First-principles data

ruthenium interstitial in amorphous SrTiO₃, charge state +3, ground-state site in each structural model, averaged over models by r²SCAN (remark: this method missed its lab check; a learned potential made the glass) -> d_min(Ru–X), X = any neighbouring atom 1.94 angstrom
ruthenium interstitial in amorphous Sc₂O₃, charge state -1, ground-state site in each structural model, averaged over models by r²SCAN (remark: this method missed its lab check; a learned potential made the glass) -> d_min(Ru–X), X = any neighbouring atom 2.00 angstrom
ruthenium interstitial in amorphous Y₂O₃, charge state +1, ground-state site in each structural model, averaged over models by r²SCAN (remark: this method missed its lab check; a learned potential made the glass) -> d_min(Ru–X), X = any neighbouring atom 2.02 angstrom